DFT results

We ran rVV10 on antimony pentachloride (SbCl5) (space group P21/c) and found that its electron effective mass is 0.72 electron masses.